In the lab, ZnTe (F-43m) shows a band gap of 2.26 eV (bulk). Within evGW0@r²SCAN, hexagonal zinc telluride ZnTe in P6₄22 is found to have a computed smallest direct gap of 1.477 eV. La3NOS2 in C2/m was studied in PBEsol (remark: doubtful), where its directional harmonic mean hole mass ⟨1/m_h*⟩⁻¹ equals 2.740 m₀.